{"formula": "rhombohedral AgScSe2", "sg": "R-3m, rhombohedral", "xc": "DFT (r2SCAN)", "formation energy from the elements [eV per atom]": -1.25}